First-principles data

Compound & Space group & System & Functional & Distance from P to its farthest first-shell neighbor [Å] & Average transverse strain [%] \\
\hline
Al6AsP2Sb3 & No. 8 & uniaxial strain ∥ [001]: +1.6% & DFT-PBE & 2.483 & -0.398 \\